Calculations on TiB2 on a Ge(001) substrate with r²SCAN with HSE06 band edges (remark: this method failed its lab check) yield a Schottky barrier to the conduction band of 0.56 eV and a Schottky barrier to the valence band of 0.10 eV.
With r²SCAN with HSE06 band edges, we obtain for Hf2Si on a Si(111) substrate, with segregated F (remark: this method failed its lab check) a Schottky barrier to the conduction band of 0.47 eV and a Schottky barrier to the valence band of 0.65 eV.
With r²SCAN+rVV10 with HSE06 band edges, we obtain for CdF2(111) covered by Au(111) a Schottky barrier to the conduction band of 1.18 eV.
With r²SCAN+rVV10 with HSE06 band edges, we obtain for cubic Ag3PO4(110) covered by cubic CoSi(110) (remark: this method failed a lab check: a barrier's change between two metals on one substrate) a Schottky barrier to the conduction band of 0.09 eV and a Schottky barrier to the valence band of 1.68 eV.
Calculations on monoclinic Al2O3(100) covered by α-Pt2Si(101) with r²SCAN+rVV10 with HSE06 band edges (remark: this method failed a lab check: a barrier's change between two metals on one substrate) yield a Schottky barrier to the conduction band of 3.14 eV and a Schottky barrier to the valence band of 3.50 eV.
With r²SCAN with HSE06 band edges, we obtain for CoAl on diamond(111) (remark: this method failed its lab check) a Schottky barrier to the conduction band of 4.45 eV and a Schottky barrier to the valence band of 0.85 eV.
With r²SCAN+rVV10 with HSE06 band edges, we obtain for SnO(001) covered by Pt(001) a Schottky barrier to the conduction band of 0.18 eV.
With HSE06, we obtain for Cl as an interstitial at the interface of NiSi0.5Ge0.5(10-1) on Si0.5Ge0.5(111) (1.88×10¹⁴ per cm²) (remark: an idealized interface; the same calculation in r2SCAN failed its lab check) an electron Schottky barrier height of 0.77 eV and a p-type SBH of 0.15 eV.
With r²SCAN+rVV10 with HSE06 band edges, we obtain for orthorhombic LiC(011) covered by fcc Th(100) (remark: this method failed a lab check: a barrier's change between two metals on one substrate) a Schottky barrier to the conduction band of 0.84 eV and a Schottky barrier to the valence band of 3.81 eV.
With r²SCAN with HSE06 band edges, we obtain for Zr2Ag on Si(110) (remark: this method failed its lab check) a Schottky barrier to the conduction band of 0.38 eV and a Schottky barrier to the valence band of 0.74 eV.
Calculations on SrO(110) covered by Ag(111) with r²SCAN+rVV10 with HSE06 band edges yield a Schottky barrier to the conduction band of 2.13 eV.
With r²SCAN+rVV10 with HSE06 band edges, we obtain for perovskite YScO3(100) covered by hexagonal Ti(0001) (remark: this method failed a lab check: a barrier's change between two metals on one substrate) a Schottky barrier to the conduction band of 1.54 eV and a Schottky barrier to the valence band of 4.76 eV.